| Crystal | System | Theory | Remark | log10 of the ZPE-corrected reverse rate constant in s⁻¹ at 125 °C | log10 of the ZPE-corrected reverse rate constant in s⁻¹ at 400 °C |
|---|---|---|---|---|---|
| an N dangling bond (backed by two Si) near the interface of Si3N4 on the polar faces of Al0.25Ga0.75N | 5.5 Å into the amorphous Si3N4 from interface 1, the metal face, (0001), of Al0.25Ga0.75N against Si3N4, total charge 0, reaction: N• + H2 → N-H + H | r2SCAN+rVV10 + transition-state theory with a kT/h prefactor | one path at one site in one model; the released atom ends up bonded, not free; not checked against measurements | 0.1 | 5.6 |
| threefold-coordinated Si atom bonded to two Si and one O, close to the interface of HfO2/SiO2 on Si(001) | 0.5 Å into the Si from interface 4, the lower (001) face of Si against SiO2, total charge 0, reaction: Si• + H2O → Si-OH + H | HSE06 + transition-state theory with a kT/h prefactor | one path at one site in one model; the released atom ends up bonded, not free; not checked against measurements | -5.9 | 2.0 |
| an O vacancy near the interface of amorphous Al2O3 on amorphous InGaZn4O7 | 2.1 Å into the amorphous Al2O3 from interface 2, total charge +1, reaction: H in the O vacancy → the vacancy + H on a nearby anion | HISS + transition-state theory with a kT/h prefactor | one path at one site in one model; not checked against measurements | -1.4 | 4.7 |
| a Si dangling bond (backed by two O and one Si) near the interface of SiO2 on Si(111) | 1.4 Å into the amorphous SiO2 from interface 1, total charge +1, reaction: Si-H + H on an anion → bare Si + H2 | r2SCAN + transition-state theory with a kT/h prefactor | one path at one site in one model; the same calculation in HSE06 missed its lab check | 6.8 | 9.5 |
| ordinary In–O bond in the vicinity of the interface of amorphous Al2O3 on amorphous InGaZnO4 | 3.3 Å into the amorphous InGaZnO4 from interface 2, total charge 0, reaction: In-O + HF → In-F + H-O | HISS + transition-state theory with a kT/h prefactor | one path at one site in one model; a higher saddle may be missing; more than one step, with one saddle converged; no saddle lies above both ends; not checked against measurements | 2.5 | 7.0 |
| an O vacancy near the interface of amorphous HfO2 on amorphous InGaZnO4 | 0.0 Å into the amorphous HfO2 from interface 1, total charge +1, reaction: H in the O vacancy → the vacancy + H on a nearby anion | HISS + transition-state theory with a kT/h prefactor | one path at one site in one model; an end point may not be fully relaxed; may include a change elsewhere in the stack; more than one step, with one saddle converged; not checked against measurements | -3.2 | 3.6 |
| a Si dangling bond (backed by two Si and one O) near the interface of HfO2 on Si(001) | 0.4 Å into the Si from interface 1, the upper (001) face of Si against HfO2, total charge 0, reaction: Si• + HF → Si-F + H | HISS + transition-state theory with a kT/h prefactor | one path at one site in one model; the released atom ends up bonded, not free; an end point may not be fully relaxed; more than one step, with one saddle converged; not checked against measurements | -4.0 | 3.2 |
| two-Si-backed N dangling-bond trap near Si3N4 on polar-face GaN | 2.4 Å into the amorphous Si3N4 from interface 2, the N face, (000-1), of GaN against Si3N4, total charge 0, reaction: N-H + H′2 → N-H′ + HH′ | HISS + transition-state theory with a kT/h prefactor | one path at one site in one model; an end point may not be fully relaxed; more than one step, with one saddle converged; not checked against measurements | -2.2 | 4.2 |
| O vacancy in the vicinity of the a-InGaZnO4/a-SiO2 interface (model no. 2) | 1.3 Å into the amorphous InGaZnO4 from interface 2, total charge +1, reaction: H in the O vacancy → the vacancy + H on a nearby anion | r2SCAN + transition-state theory with a kT/h prefactor | one path at one site in one model; the products have a lower arrangement; not checked against measurements | 5.6 | 8.8 |
| O-vacancy defect near the interface of an amorphous HfO2 film on amorphous InGaZn4O7 | 2.7 Å into the amorphous InGaZn4O7 from interface 1, total charge +1, reaction: H in the O vacancy → the vacancy + H on a nearby anion | r2SCAN + transition-state theory with a kT/h prefactor | one path at one site in one model; not checked against measurements | 3.3 | 7.5 |
| Si dangling bond with mixed back-bonding (two C, one N) near nitrided-SiO2-covered 4H-SiC(11-20) | 0.6 Å into the 4H-SiC from interface 1, total charge 0, reaction: Si• + HF → Si-F + H | HSE06 + transition-state theory with a kT/h prefactor | one path at one site in one model; the products have a lower arrangement; not checked against measurements | -1.5 | 4.6 |
| three-coordinated Si bonded to one Ge, one O and one Si near the interface of HfO2/SiO2 on Si0.75Ge0.25(001) biaxially strained to Si | 0.6 Å into the Si0.75Ge0.25 from interface 1, the upper (001) face of Si0.75Ge0.25 against SiO2, total charge 0, reaction: Si-H + NH3 → Si-NH2 + H2 | r2SCAN+rVV10 + transition-state theory with a kT/h prefactor | one path at one site in one model; an end point may not be fully relaxed; the products have a lower arrangement; not checked against measurements | 0.7 | 5.9 |
| O-vacancy defect near the interface of an amorphous HfO2 film on amorphous InGa3Zn2O8 | 0.7 Å into the amorphous InGa3Zn2O8 from interface 1, total charge 0, reaction: the O vacancy + H2 → 2 H on its cations | RPBE + transition-state theory with a kT/h prefactor | one path at one site in one model; an end point may not be fully relaxed; more than one step, with one saddle converged; the products have a lower arrangement; not checked against measurements | 10.3 | 11.6 |
| an O vacancy near the interface of Hf0.5Zr0.5O2/SiO2 on Si(001) | 0.1 Å into the amorphous Hf0.5Zr0.5O2 from interface 2, the first interface of SiO2 with Hf0.5Zr0.5O2, total charge +1, reaction: H in the O vacancy → the vacancy + H on a nearby anion | HISS + transition-state theory with a kT/h prefactor | one path at one site in one model; the products have a lower arrangement; not checked against measurements | 7.0 | 9.6 |
| Si₂O≡Si• defect at the SiO2/Si0.75Ge0.25(001) interface, Si0.75Ge0.25 pseudomorphic to Si | 0.7 Å into the Si0.75Ge0.25 from interface 2, total charge +1, reaction: Si-H → bare Si + H in a nearby bond | HSE06 + transition-state theory with a kT/h prefactor | one path at one site in one model; this method missed its lab check | 4.1 | 8.0 |
| an N vacancy near the interface of Si2N2O on Si(001) | 1.4 Å into the amorphous Si2N2O from interface 1, total charge +2, reaction: H in the N vacancy → the vacancy + H on a nearby anion | r2SCAN + transition-state theory with a kT/h prefactor | one path at one site in one model; the products have a lower arrangement; not checked against measurements | 7.9 | 10.2 |